Calculated properties

compound  system  theory  remark  dissociation energy into 4 separate interstitial H atoms 4.1 Å into amorphous SiO₂ (positive if bound), Fermi level at the valence band maximum of amorphous InGaZnO₄ [eV]  binding energy, positive = bound, referenced to 4 separate H interstitial atoms 4.1 Å into the amorphous SiO₂, at EF = E_mid(a-InGaZnO₄) [eV]
near-interface Si vacancy with 4 added H in an amorphous SiO₂/amorphous InGaZnO₄ stack  1.8 Å into the a-SiO₂ from interface 1  hybrid DFT (HSE06)  one site in one model; includes a wider rearrangement of the stack; not checked against measurements  -2.01  4.05